First-principles data

the gas-phase dissociative ionization e⁻ + Mo(iPrCp)H2 → Mo(iPrCp)H + H⁺ + 2 e⁻ was studied in ωB97M-V//ωB97X-D3(BJ) (remark: not checked against measurements; a ground state's spin is unsure), where its minimum energy thermochemically required for the reaction at 0 K equals 16.29 eV.
O atom adsorbed on the Rh(111) surface was studied in rev-vdW-DF2, where its net atoms-in-molecules (AIM) charge of the adsorbate equals -0.74 e, its ΔWF on adsorption, 1.01 nm² per adsorbate equals 0.12 eV and its wavenumber of the stiffest harmonic adsorbate mode equals 482 1/cm.